Computed values

Task: estimate the ωB97X-D3(BJ) result for the gas-phase ligand exchange ZnCl2 + AlI3 → ZnClI + AlClI2.
Answer: Zn-I distance (new bond in the first product) 2.39 Å, Zn-I Mayer bond order (new bond in the first product) 1.20 and Hirshfeld charge on the Zn in the first product 0.49 e

Q: What does ωB97X-D3(BJ) give for the gas-phase reaction Zn(CH3)2 + HI → Zn(CH3)I + CH4?
A: The Zn-I distance (new bond in the first product) is 2.42 Å, the Zn-I Mayer bond order (new bond in the first product) is 1.10, the Hirshfeld charge on the Zn in the first product is 0.45 e, the H-C distance (new bond in the second product) is 1.10 Å and the H-C Mayer bond order (new bond in the second product) is 1.00.